Computed values

HSE06 on r2SCAN geometries predicts that a Ga atom (bonded to 4 O; 2.66 Å from the defect) at an O vacancy holding one H (charge -1; as H on metal; the missing O was bonded to 3 In and 1 Zn; nearest metals Zn at 1.7 Å, In at 2.0 Å, In at 2.3 Å, In at 2.3 Å and Zn at 3.0 Å) in amorphous-phase InGaZnO4 (remark: such values missed their lab check; a learned potential made the glass; it may ionize in a larger cell; metals trap two of the electrons, and in HSE06 such forms are almost never as stable as charge +1) has a C_Q(⁷¹Ga) of -18.5 MHz.